Calculations on a Si atom (bonded to 2 O at 1.58 to 1.66 Å and 2 N at 1.72 to 1.87 Å; 2.5 Å from the defect's centre; 1.4 Å into the amorphous Si2N2O from the interface) at a Si dangling bond (backed by two N and one O) (charge +1; 3.6 Å into the amorphous Si2N2O from the interface) in a stack of Si2N2O on Si(001) with r²SCAN ΔSCF on HSE06 geometries (remark: atoms' shifts narrowly missed their lab check; one small model of the interface; the frozen core made Si's shifts 12% too large in test molecules; includes this model's interface dipole) yield a ΔE_B(Si 2p) referenced to the mean E_B inside the Si without the defect of 4.40 eV.

Calculations on tetragonal (P42/nmc) Hf0.5Zr0.5O2 with La on 6.25% of the cation sites, Ce on 3.12% of the cation sites and compensating vacancies on 1.56% of the O sites (stress-free, one quasi-random Zr15Hf14La2CeO63 cell) with r²SCAN+rVV10 (remark: this method missed its lab check) yield an energy difference from the polar Pca2_1 phase, E − E(Pca2_1) of 14.6 meV per formula unit.

With B3LYP-D4/C-PCM, we obtain for the second transition state in the aqueous oxidation of the Si-Ge bond of SiH2(GeH3)-GeH3 (a cluster model of SiGe) by HO2⁻ (6 further explicit waters, etchant at 1 mol/L, multistep oxidation; at this point: Ge-O forms, Si-Ge breaks, O-O breaks and H transfer) an interatomic distance r(Si-Ge) for the bond to the departing group of 2.608 angstrom and an absolute value of the imaginary frequency of 464 cm-1.

Calculations on Be and Ge co-doped wurtzite GaN (12.5% and 12.5% of cation sites, respectively) (fully relaxed Ga36Be6Ge6N48 supercell, one special quasi-random structure) with r²SCAN (remark: not checked against measurements) yield an a of 3.136 angstrom and a c-axis length of 5.107 angstrom.

With HSE06 on r²SCAN geometries, we obtain for an O atom (bonded to 2 Ga and 2 Zn; 3.23 Å from the defect) at interstitial H (charge -1; as a hydroxyl; nearest metals Zn at 2.4 Å, Zn at 2.4 Å, Zn at 2.4 Å, Zn at 2.7 Å and Ga at 2.9 Å) in a-Ga-Zn-O (cation ratio Ga:Zn = 1:2) (remark: such values missed their lab check; a learned potential made the glass; it may ionize in a larger cell; metals trap two of the electrons, and in HSE06 such forms are almost never as stable as charge +1; includes a lasting rearrangement of the glass; the sign means little, as η is near 1) a C_Q (e²qQ/h) of ¹⁷O of -2.23 MHz.

With binary-encounter-Bethe (BEB) theory on G0W0 levels//ωB97X-D3(BJ), we obtain for gaseous SiF3(acac) (name: (acetylacetonato)trifluorosilane) (remark: not checked against measurements) an electron-impact ionization rate constant (Maxwellian EEDF, T_e = 2 eV) of 1.7e-16 m³/s, an electron-impact ionization rate constant (Maxwellian EEDF, T_e = 3 eV) of 1.9e-15 m³/s, an electron-impact ionization rate constant (Maxwellian EEDF, T_e = 5 eV) of 1.6e-14 m³/s and an electron-impact ionization rate constant (Maxwellian EEDF, T_e = 10 eV) of 1e-13 m³/s.

Calculations on vacancy-mediated Bi diffusion in AlRu (Pm-3m, no. 221) (substituting for Al, as a complex with a vacant Al site) with RPBE on r²SCAN geometries (remark: not checked against measurements; a structure wasn't relaxed in its final electronic state; an upper bound; activation energies built on it missed their lab check) yield an E_m (3D) of 3.14 eV and an energy of the highest solute–vacancy exchange transition state above the lowest-energy solute–vacancy pair of 2.67 eV.

With r²SCAN, we obtain for an In atom (bonded to 5 O; to 6 O without the defect; 2.62 Å from the defect) at an O vacancy holding one H (charge -1; as H on metal; the missing O was bonded to 3 In and 1 Ga; nearest metals Ga at 1.9 Å, In at 2.4 Å, In at 2.6 Å, In at 2.7 Å and In at 3.1 Å) in amorphous In-Ga oxide (In:Ga = 1:1) (remark: such values missed their lab check, which had only other elements; a learned potential made the glass; it may ionize in a larger cell; metals trap two of the electrons, and in HSE06 such forms are almost never as stable as charge +1; includes a lasting rearrangement of the glass) a ¹¹⁵In nuclear quadrupole coupling constant (C_Q) of 219 MHz and a quadrupolar asymmetry parameter η_Q of 0.66.